Calculated properties

1. GeSn8C in R3m: r²SCAN V/N 30.2 Å3/atom
2. Pt14VNb in Imm2: SevenNet-0 (machine-learned potential) formation energy per atom -0.28 eV atom⁻¹
3. CoTi in Pm-3m, +1% biaxial strain parallel to (110): r²SCAN theoretical VBM–CBM gap 0.00 eV [experimental value: unstrained CoTi (Pm-3m): band gap 0 eV (a metal, no gap)]
4. In4HgAs4Te in R3m: MACE-MPA-0+D3(BJ) (machine-learned potential) B0 54 GPa
5. RuMg2H6 in Fm-3m, at p = 3 GPa: HSE V/N 7.6 Å3/atom
6. Pt3Co in C2/m, two-up, one-down spin sequence: LDA near-Fermi-level density of states (DOS, window half-width ≈ 0.4 eV) 1.371 states/eV per atom, spin polarization near the Fermi level -9.15 %, largest local magnetic moment (spin contribution) 1.820 Bohr magnetons, energy relative to the state initialized with parallel spins 46.31 meV per Co atom [experimental value: Pt3Co (Cu3Au type, Pm-3m): ordered moment 1.64 μB (for Co, atomically ordered)]
7. TaLaN2O in Fmmm: SevenNet-l3i5 (machine-learned potential) V/N 13.3 Å3/atom
8. Zr2WSi2 in P4/mbm, +2.4% biaxial strain in the (001) plane: LDA (remark: doubtful) refractive index n (λ = 589 nm) 3.720
9. BiBr2I in C2/m: r2SCAN+D3(BJ) hole effective mass (harmonic mean over directions) 1.451 m₀, Voigt–Reuss–Hill shear modulus 5.56 GPa, VRH-averaged elastic modulus E 14.42 GPa, Voigt-Reuss-Hill Poisson ratio ν_VRH 0.297
10. MgMnCoPt in P-43m: GGA-PBEsol (remark: doubtful) spin polarization near the Fermi level 34.22 %
11. CoIr in P3m1: GGA-PBEsol orbital contribution to the magnetic moment of the most magnetic element 0.084 Bohr magnetons
12. Ag2CoSnS4 in I-4: LDA largest local magnetic moment (spin contribution) 2.063 Bohr magnetons
13. Ta3Hf2Cr3C8 in P2/m, +4.5% [001] uniaxial strain: r²SCAN net spin moment 0.43 μ_B/atom
14. CuAg2SiS2Se2 in C2: HSE (remark: doubtful: it includes the strain energy of another functional's geometry) formation energy per atom -0.32 eV atom⁻¹
15. AlInSe2 in I-42d: LDA theoretical minimum direct band gap 1.423 eV
16. Ag3Nb5 in Cmm2: r²SCAN V/N 17.7 Å3/atom